First-principles data

Si, Al(Si), on 1 of 54 sublattice sites by GGA-PBEsol (remark: doubtful) → total magnetic moment per cell 0.000 Bohr magnetons, maximum local spin moment 0.000 Bohr magnetons
Ba2SnO4 [Pbam], Ga substituting for Sn, 1 in 4 by r²SCAN → total magnetic moment per cell 0.999 Bohr magnetons, maximum local spin moment 0.356 Bohr magnetons
cubic diamond (C), F(i)[0], simulation box of 54 atoms by GGA-PBE (remark: doubtful) → total magnetic moment per cell 0.111 Bohr magnetons, maximum local spin moment 0.011 Bohr magnetons
beta-HGaO2 [No. 31], Mg(Ga), on 1 of 8 sublattice sites by rSCAN → total magnetic moment per cell 1 Bohr magnetons, maximum local spin moment 0.230 Bohr magnetons
hexagonal LaYH6O6 [No. 174], Li(i)[0], simulation box of 28 atoms by GGA-PBE → total magnetic moment per cell 1 Bohr magnetons, maximum local spin moment 0.115 Bohr magnetons
rhombohedral Al7Te10 [No. 155], Si(Al) (site 3 of 3), on 1 of 14 sublattice sites by r²SCAN → total magnetic moment per cell 1 Bohr magnetons, maximum local spin moment 0.172 Bohr magnetons
tetragonal CsHgF3 [No. 123], V(Hg)[0], (001)-oriented, in-plane biaxial strain of -1.2%, supercell size 30 atoms by DFT-LDA (remark: doubtful: the moment doesn't fit the electron count, so bands are partly filled on this k-mesh) → total magnetic moment per cell 0.705 Bohr magnetons, maximum local spin moment 0.069 Bohr magnetons
monoclinic MnZn4Se5 [No. 8], Al(Zn) (site 1 of 4), on 1 of 12 sublattice sites by GGA-PBE (remark: doubtful: the moment doesn't fit the electron count, so bands are partly filled on this k-mesh) → total magnetic moment per cell 14.12 Bohr magnetons, maximum local spin moment 4.025 Bohr magnetons
InGaO3 [R3c], Zn substituting for Ga, 25% Zn by GGA-PBEsol → total magnetic moment per cell 1 Bohr magnetons, maximum local spin moment 0.147 Bohr magnetons
trigonal AlSb [No. 156], V(Sb)[0], (0001)-oriented, in-plane biaxial strain of -0.75%, supercell size 36 atoms by r²SCAN (remark: doubtful) → total magnetic moment per cell 0.500 Bohr magnetons, maximum local spin moment 0.031 Bohr magnetons
rhombohedral GaAlO3 [No. 155], V(Ga)[0], simulation box of 40 atoms by GGA-PBE → total magnetic moment per cell 3 Bohr magnetons, maximum local spin moment 0.417 Bohr magnetons
tetragonal ordered In0.5Ga0.25Al0.25N [No. 82], Hg(Ga), on 1 of 4 sublattice sites by PBEsol+D3(BJ) (remark: doubtful) → total magnetic moment per cell 0.332 Bohr magnetons, maximum local spin moment 0.053 Bohr magnetons
tetragonal ordered Hf0.5Zr0.5SiO4 [No. 82], Cl(O) (site 1 of 2), on 1 of 16 sublattice sites by GGA-PBEsol → total magnetic moment per cell 1 Bohr magnetons, maximum local spin moment 0.489 Bohr magnetons
monoclinic Al2Se3 [No. 9], V(Al)[0] (site 2 of 2), simulation box of 30 atoms by r²SCAN → total magnetic moment per cell 0.998 Bohr magnetons, maximum local spin moment 0.222 Bohr magnetons
H4NF phase I, O(F), 25% O doping by GGA-PBE → total magnetic moment per cell 1 Bohr magnetons, maximum local spin moment 0.813 Bohr magnetons
rhombohedral LuAl3O6 [No. 146], Hg(Lu), on 1 of 4 sublattice sites by r²SCAN → total magnetic moment per cell 1 Bohr magnetons, maximum local spin moment 0.129 Bohr magnetons
AlN [F-43m], Si substituting for N, 1 in 27 by GGA-PBE → total magnetic moment per cell 1 Bohr magnetons, maximum local spin moment 0.184 Bohr magnetons
alpha-quartz-type BeF2, S(F), on 1 of 18 sublattice sites by r²SCAN → total magnetic moment per cell 1 Bohr magnetons, maximum local spin moment 0.557 Bohr magnetons
LiO4Br, S(Br) in a sheet, on 1 of 4 sublattice sites by GGA-PBE → total magnetic moment per cell 1 Bohr magnetons, maximum local spin moment 0.148 Bohr magnetons
monoclinic ordered In0.5Ga0.5N [No. 8], N(i)[0], simulation box of 36 atoms by GGA-PBEsol → total magnetic moment per cell 1.074 Bohr magnetons, maximum local spin moment 0.286 Bohr magnetons
monoclinic Fe2TeSO8F2 [No. 5], V(O)[0] (site 3 of 4), simulation box of 28 atoms by GGA-PBE → total magnetic moment per cell 0.000 Bohr magnetons, maximum local spin moment 4.099 Bohr magnetons
cubic ordered Cs0.25Rb0.75H [No. 221], H(i)[0], simulation box of 32 atoms by PBE+D3(BJ) → total magnetic moment per cell 1 Bohr magnetons, maximum local spin moment 0.282 Bohr magnetons
monoclinic ordered Sn0.5Ge0.5Si2N4 [No. 6], V(Si)[0] (site 1 of 4), simulation box of 28 atoms by GGA-PBE → total magnetic moment per cell 4 Bohr magnetons, maximum local spin moment 0.666 Bohr magnetons
Ge2SiN4 [I-42d], In substituting for Si, 1 in 4 by r²SCAN → total magnetic moment per cell 0.999 Bohr magnetons, maximum local spin moment 0.090 Bohr magnetons